- Ba₂CaTeO₆ (100) (#225), top layer O, then 2 Ba, from the bulk band edges: HSE electron affinity 0.18 eV
- Cu2HgGeSe2S2 (C2), F on Se's site, in the growth that favours it most: r²SCAN with HSE06 band edges formation energy with Fermi level at valence band top (charge +1) 0.46 eV, formation energy with Fermi level at valence band top (charge 0) 1.21 eV, formation energy with Fermi level at valence band top (charge -1) 2.18 eV
- Sn₀.₁₆₇Mg₂.₈₃₃N₂ (#206), random alloy: r²SCAN (remark: The cell didn't keep the structure that is given, since the atoms of one kind of site moved 0.27 Å together, so its values are those of a distorted form) volume 12.6 Å³ per atom
- TmAu₃ (001) (#59), top layer 2 Au, then TmAu: r²SCAN outer atoms move out from slab middle (Au) -0.08 Å
- Ni3Cu (Pm-3m), (111) surface, ending in Ni3Cu over Ni3Cu: r²SCAN moment within spheres of topmost atoms (Ni) 0.74 μB
- CaSe₀.₇₅Mo₀.₂₅O₄ (#88), random alloy: HSE computed band gap 5.34 eV
- Al₀.₂₄₄In₀.₇₅₆Sb (#216), random alloy: HSE computed band gap 0.81 eV
- CuAu-type In₀.₅Ga₀.₅As, substitutional tellurium impurity at the arsenic site, chemically ordered alloy: HSE (remark: shallow levels aren't counted) only stable charge 1 e
- Sc₆As₂S (010) (#12), top layer Sc₆As₂S, then Sc₆As₂S: r²SCAN outer atoms move out from slab middle (S) 0.08 Å, outer atoms move out from slab middle (As) -0.03 Å
- La₃AsO₃ (100) (#12), top layer O, then La, from the bulk band edges: HSE electron affinity 1.17 eV
- weberite-type La₃TaO₇ (001), top layer 2 O, then LaTa, from the bulk band edges: HSE ionization potential 6.73 eV
- Sr₂InNbO₆ (#14), substitutional dysprosium impurity at the strontium site: r²SCAN with HSE06 band edges (remark: further charges may be stable) emission width at 300 K (hole capture at charge 0) 0.66 eV
- RbZn₄(BO₃)₃ (#13), substitutional beryllium impurity at the boron site, 2f site at (0.5, 0.65, 0.25): r²SCAN with HSE06 band edges (remark: further charges may be stable) emission width at 300 K (electron capture at charge 0) 0.66 eV
- Lu₂O₂(O₂) (#12), interstitial hydrogen: r²SCAN with HSE06 band edges transition level above valence band (+1/-1) 2.28 eV, transition level below conduction band (+1/-1) 3.64 eV
- wurtzite AlN (P63mc), Ge on Al's site next to Y on Al's site: HSE (remark: the host may rearrange around Ge_Al–Y_Al(-1)) binding energy (positive if they attract) (Ge_Al(-1) + Y_Al(0) → Ge_Al–Y_Al(-1)) 0.37 eV
- RbCuNpS₃ (#63): r²SCAN energy above hull 0.0 meV/atom, cohesive energy 4.53 eV/atom, density 5.33 g/cm³, formation energy with spin-orbit coupling -1.545 eV/atom